Computed values

Calculations on Co₃Fe (space group P4/mmm) with r2SCAN meta-GGA yield a bulk modulus of 199 GPa.
With DFT (PBEsol), we obtain for Mn3N (space group P-6m2) (remark: the magnetic order is undecided) a net magnetic moment of 0.0 μB per atom.